Simulation summary

According to PBEsol, K2Li3AgV2O8 (P-4, #81) (remark: doubtful) has a directionally averaged hole effective mass (harmonic mean) of 5.032 m_e.
At the r²SCAN+D3(BJ) level, ZrW2O8 (C2/m, #12) (remark: doubtful) shows a directionally averaged hole effective mass (harmonic mean) of 3.453 m_e.
According to LDA, Ca4HfPtO8 (P2/m, #10) (remark: doubtful) has a directionally averaged hole effective mass (harmonic mean) of 3.124 m_e.
According to rVV10, an atomically thin sheet of InGa5Te4S2 (Cm, #8) (3-layer slab) has a directionally averaged hole effective mass (harmonic mean) of 1.267 m_e.
At the TM level, CdZn4SeTe4 (R3m, #160) shows a directionally averaged hole effective mass (harmonic mean) of 0.272 m_e.
According to r²SCAN+D3(BJ), RbLiSnCl6 (P312, #149) (remark: doubtful) has a directionally averaged hole effective mass (harmonic mean) of 6.253 m_e.
At the HSE06 level, BaOsF6 (R-3m, #166) (remark: doubtful) shows a directionally averaged hole effective mass (harmonic mean) of 7.739 m_e.
According to PBEsol, KAuSeS (I4/m) has a directionally averaged hole effective mass (harmonic mean) of 1.854 m_e and a mixing enthalpy with respect to P4/mbm KAuSe2 and P4/mbm KAuS2 of 3.612 meV atom⁻¹.